Computed values

The reaction N-H* + GaMe3 → N-GaMe2* + CH4 (first ligand exchange) on (101) face of α-cristobalite (SiO$_{2}$) bearing 4.9 NH$_{2}$ per square nanometre (simulation cell of area 1.63 nm²) was studied in r2SCAN+rVV10 (remark: this method missed its lab check on barriers; the surface is metastable, as it has a lower form), where its activation barrier (from the adsorbed state) equals 1.35 eV, its transition-state energy (relative to the separated reactants) equals 0.23 eV and its reverse barrier (from the adsorbed products) equals 1.60 eV.
The reaction Si-H* + SiH3Me → Si-SiH2Me* + H2 (ligand exchange on a hydrogen-ended surface) on hydrogen-passivated Si(100)-2×1 surface with one H bonded to each dimer Si atom (simulation cell of area 1.18 nm²) was studied in RPBE//r2SCAN+rVV10 (remark: not checked against measurements; a lower path may exist), where its activation barrier (from the adsorbed state) equals 2.64 eV, its transition-state energy (relative to the separated reactants) equals 2.81 eV and its overall barrier (largest rise from any state to a later one, desorption included) equals 2.81 eV.
Within RPBE//r2SCAN+rVV10, the etch step (*Ge)SiH2(OH) → *GeH + SiH(OH)(g) (SiH(OH) leaving) on H-terminated Ge(111) (one H per surface Ge atom) (in-plane cell area of 1.25 nm²) (remark: r2SCAN+rVV10 missed its lab check on barriers; the saddle covers only part of the step) is found to have an activation barrier of 1.98 eV and an overall barrier (largest rise from any state to a later one, desorption included) of 1.98 eV.
The etch step (*N)2(*NH)Si(OH) + HF(g) + H2O(g) → (*N)(*NH)SiF(OH) + *NH + H2O(g) (HF breaking the Si-N back bond (to *N), with H2O as the proton's relay) on (0001) surface of β-Si$_{3}$N$_{4}$ terminated by OH (6.0 nm⁻²) and NH (6.0 nm⁻²) (in-plane cell area of 1.50 nm²) was studied in r2SCAN+rVV10 (remark: this method missed its lab check on barriers; a higher saddle may lie on the way; the saddle covers only a later part of the step; the surface is metastable, as it has a lower form), where its activation barrier (from the adsorbed state) equals 1.31 eV, its transition-state energy (relative to the separated reactants) equals 0.00 eV and its overall barrier (largest rise from any state to a later one, desorption included) equals 1.31 eV.
The ligand transfer F* + HCOOH → HCOO* + HF, which hands HCOO to a top Sc atom (originally bonded to 5 F) on five-coordinate site of ScF$_{3}$(100) (cell area 1.62 nm²) was studied in r2SCAN+rVV10 (remark: this method missed its lab check on barriers; a lower path may exist), where its activation barrier (from the adsorbed state) equals 1.66 eV, its transition-state energy (relative to the separated reactants) equals -0.16 eV and its reverse barrier (from the adsorbed products) equals 1.36 eV.
The reaction O-GaMe2* + H2O → O-GaMe(OH)* + CH4 (co-reactant's ligand exchange; following O-H* + GaMe3 → O-GaMe2* + CH4; the grafted Ga is bonded to one O and one OH of the surface) on hydroxylated α-Al2O3(0001), with 15.3 bridging OH per nm² (1.37 nm² cell) was studied in r2SCAN+rVV10 (remark: this method missed its lab check on barriers), where its activation barrier (from the adsorbed state) equals 1.14 eV, its transition-state energy (relative to the separated reactants) equals 0.36 eV and its reverse barrier (from the adsorbed products) equals 1.42 eV.
The etch step SOCl2(g) → Cl (on 2 Ga) + SOCl (on 1 Ga and 1 O) (SOCl2 breaking its S-Cl bond) on bare β-Ga$_{2}$O$_{3}$(010) slab (in-plane cell area of 1.37 nm²) was studied in RPBE//r2SCAN+rVV10 (remark: not checked against measurements; the surface is metastable, as it has a lower form), where its activation barrier (from the adsorbed state) equals 0.03 eV, its transition-state energy (relative to the separated reactants) equals -0.07 eV and its reverse barrier equals 1.38 eV.
Within ωB97M-V//r2SCAN+rVV10, the ligand transfer O* + SOCl2 → O-SOCl* + Cl*, which hands Cl to a top La atom (originally bonded to 6 O) on pristine (0001) facet of h-La$_{2}$O$_{3}$ (cell area 1.20 nm²) (remark: not checked against measurements; a lower path may exist) is found to have an activation barrier (from the adsorbed state) of 0.07 eV, a transition-state energy (relative to the separated reactants) of -0.78 eV, a reverse barrier of 1.77 eV and an overall barrier (largest rise from any state to a later one) of 0.07 eV.